Simulation summary

We ran r2SCAN+rVV10 on monoclinic Y2BrCl2 (C2/m, No. 12) and found that its E_form is -2.08 eV/atom. We ran r²SCAN on K4(B3H8)2(B12H12) (C2/m) and found that its E_form is -0.32 eV/atom. We ran r2SCAN+U on monoclinic KMn4O8 (C2/m, No. 12) and found that its E_form is -1.93 eV/atom. We ran r2SCAN+rVV10 on trigonal ScSiSe3 (P-31m, No. 162) and found that its E_form is -1.21 eV/atom.